Simulation summary

Calculations on Zr-substituted R3m InGaZnO4 (In-site fraction 6.25%, dopant density 7.7×10²⁰ cm⁻³) (non-SOC calculation, crystal with distinct Ga and Zn layers, ordered array of charge-neutral dopants, undoped lattice constants from r2SCAN) with LAK on r²SCAN geometries (remark: not checked against measurements) yield a mean energy of the lowest Zr d level in the conduction band (above the valence band edge) of 4.41 eV, a bottom of the lowest Zr d level in the conduction band (above the valence band edge) of 4.27 eV, a top of the lowest Zr d level in the conduction band (above the valence band edge) of 4.54 eV, a filling of the lowest Zr d level in the conduction band of 0.0 % and a share on Zr of the lowest Zr d level in the conduction band of 61 %.